Computed values

Crystal  Symmetry  System  Method  Remark  Result
nickel palladium silicide NiPd₅Si₃  I4̄m2  -  DFT (r2SCAN)  -  mean density of states in a window of roughly ±0.2 eV centred on E_F 0.453 states/eV per atom
PdCd  Pm-3m  -  DFT (LDA)  -  mean density of states in a window of roughly ±0.2 eV centred on E_F 0.393 states/eV per atom; elastic constant C11 145.1 GPa; elastic constant C12 158.2 GPa; elastic constant C44 85.32 GPa
Ca2Ti2O5  P4/mmm  on the lattice of Sr2Ti2O5  PBEsol+U  -  mean density of states in a window of roughly ±0.2 eV centred on E_F 0.190 states/eV per atom
Sr₂Zn₄Ga₃Sn intermetallic  P4̄m2  at 6 GPa  DFT (LDA)  -  mean density of states in a window of roughly ±0.2 eV centred on E_F 0.322 states/eV per atom
Ta₂Ru₅ intermetallic  R3̄m  -  DFT (r2SCAN)  -  mean density of states in a window of roughly ±0.2 eV centred on E_F 1.154 states/eV per atom
TiTaNbMo6  P312  +0.75% biaxial strain in the (0001) plane  DFT (r2SCAN)  -  mean density of states in a window of roughly ±0.2 eV centred on E_F 0.704 states/eV per atom; strain energy per atom 1.485 meV per atom; average of the two in-plane principal stresses (tension taken as positive) 2.027 GPa
calcium nickel nitride Ca₂NiN₂  C2/m  -1% uniaxial strain along [010]  DFT (LDA)  -  mean density of states in a window of roughly ±0.2 eV centred on E_F 0.420 states/eV per atom
Zr₅Au₃ intermetallic  P4/mmm  -  LDA (VWN)  -  mean density of states in a window of roughly ±0.2 eV centred on E_F 0.753 states/eV per atom
Zr₂PdAg₃Al₂ intermetallic  P3m1  -  SOGGA  -  mean density of states in a window of roughly ±0.2 eV centred on E_F 0.497 states/eV per atom
Ba2AgIn4Al3  P-4m2  -  DFT (r2SCAN)  doubtful  mean density of states in a window of roughly ±0.2 eV centred on E_F 0.342 states/eV per atom
lead nickel sulfide Pb₃Ni₂S₅  Cmmm  -  rev-vdW-DF2  -  mean density of states in a window of roughly ±0.2 eV centred on E_F 0.619 states/eV per atom
silicon ditelluride  I4/mcm  -  SCAN  -  mean density of states in a window of roughly ±0.2 eV centred on E_F 0.310 states/eV per atom